DFT results

Crystal  System  Theory  Shortest bond from adsorbate N to surface Ir [Å]  Shortest bond from adsorbate O to surface Ir [Å]  N-N bond length within the adsorbate [Å]  N-O bond length within the adsorbate [Å]
N2O/Ir(111) precovered with hfac at a density of 1.9 nm⁻²  1.61 nm² cell, hfac: hexafluoroacetylacetonate  rev-vdW-DF2  1.99  2.05  1.21  1.36